Formula & Symmetry & Theory & Remark & Result \\
\hline
radium strontium oxide RaSr$_{5}$O$_{6}$ & No. 12 & r²SCAN & - & shortest Sr–O bond length 2.50 Å; shortest Ra–O bond length 2.74 Å \\
rubidium potassium technetium oxide Rb$_{3}$KTc$_{2}$O$_{8}$ & No. 164 & r²SCAN & - & effective density of states at the valence band edge at 300 K 2.7e+20 cm⁻³; ΔE to next VB (same spin) 0.01 eV \\
LaFe$_{2}$AsN & No. 63 & r²SCAN & - & 11 component of the elastic stiffness tensor in Voigt notation 193 GPa; 12 component of the elastic stiffness tensor in Voigt notation 96.0 GPa; 13 component of the elastic stiffness tensor in Voigt notation 92.8 GPa; 22 component of the elastic stiffness tensor in Voigt notation 257 GPa; 23 component of the elastic stiffness tensor in Voigt notation 60.8 GPa; 33 component of the elastic stiffness tensor in Voigt notation 175 GPa \\
barium zirconium vanadium oxide Ba$_{4}$ZrV$_{3}$O$_{12}$ & No. 5 & r2SCAN+U & - & DOS effective mass m$_{d}$* of the conduction band 3.4 mₑ; effective density of states in the conduction band at 300 K 1.6e+20 cm⁻³; CB1–CB2 separation within the CBM spin channel 0.07 eV; hole effective mass m$_{p}$* 12 mₑ; hole DOS effective mass 10 mₑ; effective density of states at the valence band edge at 300 K 8.4e+20 cm⁻³ \\
VSb$_{3}$Se$_{8}$ & No. 166 & r2SCAN+rVV10 & - & net spin moment 0.16 μB/atom \\
Na3VOS3 & Cmc21 & r²SCAN & - & DOS effective mass m$_{d}$* of the conduction band 7.9 mₑ; effective density of states in the conduction band at 300 K 5.6e+20 cm⁻³; energy offset of the second conduction band from the first 0.00 eV; hole effective mass m$_{p}$* 4.6 mₑ; hole DOS effective mass 3.7 mₑ; effective density of states at the valence band edge at 300 K 1.8e+20 cm⁻³ \\
strontium scandium tantalum oxide Sr$_{2}$ScTaO$_{6}$ & No. 12 & GW (G0W0 from r2SCAN) & - & calculated band gap 5.69 eV \\
Na-Rh-Bi compound NaRhBi & No. 129 & r²SCAN & - & reflectance at a wavelength of 450 nm 38 %; reflectance at a wavelength of 550 nm 44 %; reflectance at a wavelength of 633 nm 45 %; reflectance at a wavelength of 650 nm 46 % \\
V-Ru-Ir compound VRuIr & No. 63 & r²SCAN & - & reflectance dip wavelength 690 nm; reflectance at the local minimum of the reflection spectrum 61 % \\
Zr-Ti-Rh compound Zr$_{3}$Ti$_{2}$Rh$_{3}$ & No. 71 & r²SCAN & - & avg. Bader vol. (Zr) 14.8 Å^3; avg. Bader vol. (Ti) 13.7 Å^3; avg. Bader vol. (Rh) 22.7 Å^3 \\
vanadium selenide V$_{2}$Se$_{3}$ & No. 2 & r²SCAN & - & 11 component of the elastic stiffness tensor in Voigt notation 111 GPa; 12 component of the elastic stiffness tensor in Voigt notation 39.5 GPa; 13 component of the elastic stiffness tensor in Voigt notation 36.0 GPa; 22 component of the elastic stiffness tensor in Voigt notation 134 GPa; 23 component of the elastic stiffness tensor in Voigt notation 37.5 GPa; 33 component of the elastic stiffness tensor in Voigt notation 128 GPa \\
La-Mg-Pd-Zn compound LaMg$_{2}$Pd$_{4}$Zn & No. 166 & r²SCAN & - & Zn 3d electron count per atom (filled states) 10; mean energy of the filled zinc 3d states measured from the Fermi level -7.40 eV \\
Ca3Zn4Ga2 & C2/m & r²SCAN & - & real part of the dielectric function at 633 nm -13; imaginary relative permittivity (2nk) at 633 nm 14 \\
Ba$_{2}$CoSbO$_{6}$ & No. 139 & r2SCAN+U & - & avg. Bader vol. (Ba) 20.9 Å^3; avg. Bader vol. (Co) 8.0 Å^3; avg. Bader vol. (Sb) 8.9 Å^3; avg. Bader vol. (O) 12.5 Å^3 \\
neodymium copper antimonide NdCuSb$_{2}$ & No. 129 & r²SCAN & metallic, and in good metals electrons carry most of the heat & electronic thermal conductivity from the Wiedemann–Franz law at 300 K 32 W m⁻¹ K⁻¹; bulk-to-shear modulus ratio 2.31; longitudinal wave velocity 3.87 km/s; transverse speed of sound 2.03 km/s; average sound velocity 2.27 km/s; Debye temperature T$_{D}$ 234 K; κ$_{min}$ 0.53 W m⁻¹ K⁻¹ \\
La$_{8}$Sb$_{3}$AsTe$_{4}$ & No. 166 & r2SCAN+rVV10 & - & reflectance at a wavelength of 450 nm 32 %; reflectance at a wavelength of 550 nm 30 %; reflectance at a wavelength of 633 nm 27 %; reflectance at a wavelength of 650 nm 27 % \\
Ti$_{4}$AsN$_{3}$ & No. 194 & HSE & - & calculated band gap 0.00 eV \\
La-Sc-Rh compound LaSc$_{5}$Rh$_{4}$ & No. 123 & r²SCAN & - & mean Bader charge on lanthanum atoms -0.25 e; mean Bader charge on scandium atoms 1.45 e; mean Bader charge on rhodium atoms -1.75 e \\
barium platinum aluminum germanide Ba$_{2}$Pt$_{6}$AlGe & No. 12 & r²SCAN & - & N(E$_{F}$) 0.34 per eV per atom \\
Hf-Zr-Pt compound HfZrPt & No. 62 & r²SCAN & - & absorption cross section per particle volume (C$_{abs}$/V) for a small sphere immersed in water, 400 to 700 nm 14 μm²/μm³; absorption cross section per particle volume (C$_{abs}$/V) for a small sphere immersed in water, 700 to 1350 nm 5.1 μm²/μm³ \\
Ca3LaIr8 & P3m1 & r²SCAN & - & 11 component of the elastic stiffness tensor in Voigt notation 309 GPa; 12 component of the elastic stiffness tensor in Voigt notation 144 GPa; 13 component of the elastic stiffness tensor in Voigt notation 113 GPa; 33 component of the elastic stiffness tensor in Voigt notation 300 GPa; 44 component of the elastic stiffness tensor in Voigt notation 56.8 GPa; 14 component of the elastic stiffness tensor in Voigt notation 0.0 GPa \\
Y-Zn-Al compound Y$_{3}$ZnAl$_{3}$ & No. 12 & r²SCAN & - & N(E$_{F}$) 0.48 per eV per atom \\
calcium aluminum selenide CaAl$_{2}$Se$_{4}$ & No. 97 & r2SCAN+rVV10 & - & bulk-to-shear modulus ratio 1.81; longitudinal wave velocity 4.21 km/s; transverse speed of sound 2.38 km/s; average sound velocity 2.64 km/s; Debye temperature T$_{D}$ 270 K; κ$_{min}$ 0.59 W m⁻¹ K⁻¹ \\
In$_{2}$ZrBr$_{2}$Cl$_{4}$ & No. 12 & r2SCAN+SOC & - & spin splitting of the valence band 0.00 meV; linear spin-splitting coefficient for holes 0.00 eV Å; SOC-induced conduction-band spin splitting 0.00 meV; SOC-induced spin-splitting parameter α (conduction band) 0.00 eV Å \\